* monoclinic Cd₃S₂Se [Cm]: SCAN hole eff. mass (directional harmonic avg.) 0.350 m₀
* monoclinic Sb₄GaVO₁₀ [Cm]: LDA (remark: doubtful) hole eff. mass (directional harmonic avg.) 3.129 m₀
* tetragonal BaAl₂HfO₆ [P4/mmm]: MS2 hole eff. mass (directional harmonic avg.) 1.909 m₀
* LaFeSc2O6 [I-42m]: PBEsol (remark: not the ground state) hole eff. mass (directional harmonic avg.) 0.925 m₀, maximum atom-resolved spin moment 3.901 μB
* BaSrZr2O6 [P4/mmm]: r2SCAN (remark: doubtful) hole eff. mass (directional harmonic avg.) 1.301 m₀
* Hf3S4Se2 [Cm], +1% biaxial strain in the (010) plane: PBE+D3(BJ) hole eff. mass (directional harmonic avg.) 0.302 m₀, elastic strain energy 1.149 meV/atom, avg. in-plane stress (+ = tension) 0.898 GPa
* rutile germanium dioxide [P4₂/mnm], -1.6% uniaxial strain along [100]: PBE hole eff. mass (directional harmonic avg.) 1.469 m₀, elastic strain energy 1.387 meV/atom, σ (uniaxial, tension positive) -2.792 GPa
* trigonal NaSbCl₂I₂ [P3m1]: PBE+D3(BJ) (remark: doubtful) hole eff. mass (directional harmonic avg.) 2.150 m₀
* orthorhombic SnGeSi₂O₈ [Immm], at 6 GPa: PBEsol hole eff. mass (directional harmonic avg.) 1.279 m₀
* AlB3N4 [Pm], -1% uniaxial strain along [100]: GLLB-SC (remark: doubtful) hole eff. mass (directional harmonic avg.) 0.918 m₀
* orthorhombic CsCu₂Cl₃ [Cmcm], +4.5% biaxial strain in the (001) plane, other dimensions held: PBEsol (remark: doubtful) hole eff. mass (directional harmonic avg.) 3.842 m₀
* CaLa2ZrO6 [P21/c]: PBE (remark: doubtful) hole eff. mass (directional harmonic avg.) 2.770 m₀
* BiSb3Se4Te2 [Pm], +3% biaxial strain in the (001) plane, other dimensions held: PBE+D3(BJ) (remark: doubtful) hole eff. mass (directional harmonic avg.) 0.194 m₀
* cubic Zn₄Te₃S [P4̄3m], -0.8% biaxial strain in the (001) plane: PBE hole eff. mass (directional harmonic avg.) 0.216 m₀
* cubic perovskite lead metastannate, +2% uniaxial strain along [001]: LDA (VWN) (remark: doubtful) hole eff. mass (directional harmonic avg.) 1.434 m₀
* hexagonal WMoSe₂Te₂ [P6̄m2]: LDA (remark: doubtful) hole eff. mass (directional harmonic avg.) 0.984 m₀
* rhombohedral Y₂InAl₂N₅ [R3m]: r2SCAN hole eff. mass (directional harmonic avg.) 0.682 m₀
* tetragonal HfZr₃O₈ [P4̄2m], -2% biaxial strain in the (110) plane: PBE (remark: doubtful) hole eff. mass (directional harmonic avg.) 1.361 m₀
* rhombohedral Ge₂Si₃ [R3̄m]: PBEsol hole eff. mass (directional harmonic avg.) 0.162 m₀
* TaSbO5 [I4mm]: PBE (remark: doubtful) hole eff. mass (directional harmonic avg.) 1.541 m₀
* tetragonal zirconium germanate (ZrGeO₄) [P4̄m2]: PBE (remark: doubtful) hole eff. mass (directional harmonic avg.) 1.641 m₀
* Rb2YCuCl6 [Fm-3m]: PBEsol hole eff. mass (directional harmonic avg.) 1.343 m₀
* cubic Si₃As₄ [P4̄3m]: PBE hole eff. mass (directional harmonic avg.) 0.331 m₀, VRH shear modulus G 38.15 GPa, Hill-averaged Young's modulus 93.81 GPa, second-order elastic constant C11 96.33 GPa, second-order elastic constant C12 38.47 GPa
* monoclinic Ge₂STe [Cm], -2% biaxial strain in the (001) plane: PBE hole eff. mass (directional harmonic avg.) 0.188 m₀, elastic strain energy 3.696 meV/atom, avg. in-plane stress (+ = tension) -1.232 GPa
* rhombohedral BaSrPI [R3m]: PBE (remark: doubtful) hole eff. mass (directional harmonic avg.) 1.554 m₀
* trirutile-type nickel tantalate: PBEsol (remark: doubtful) hole eff. mass (directional harmonic avg.) 3.203 m₀
* monoclinic Cd₃STe₂ [Cm], -1.2% biaxial strain in the (001) plane: r2SCAN hole eff. mass (directional harmonic avg.) 0.230 m₀, elastic strain energy 2.332 meV/atom, avg. in-plane stress (+ = tension) -0.857 GPa
* rhombohedral Ga₅PAs₄ [R3m], -1% biaxial strain in the (0001) plane: r2SCAN+D3(BJ) hole eff. mass (directional harmonic avg.) 0.127 m₀
* monoclinic GeSi₂N₄ [Pm], +3% uniaxial strain along [100], other dimensions held: GFN1-xTB (tight binding) hole eff. mass (directional harmonic avg.) 1.989 m₀, elastic strain energy 7.685 meV/atom, σ (uniaxial, tension positive) 7.018 GPa
* monoclinic Al₈Te₂Se₃S₃ [Cm], -2.25% biaxial strain in the (100) plane, other dimensions held: rev-vdW-DF2 hole eff. mass (directional harmonic avg.) 0.357 m₀, elastic strain energy 9.666 meV/atom, avg. in-plane stress (+ = tension) -2.787 GPa
* orthorhombic K₂MnPI [Ima2]: PBE (remark: not the ground state; doubtful) hole eff. mass (directional harmonic avg.) 2.516 m₀
* monoclinic Hf₃Zr₃N₄O₆ [Cm], +1.5% shear strain between [001] and [100]: r2SCAN (remark: doubtful) hole eff. mass (directional harmonic avg.) 1.405 m₀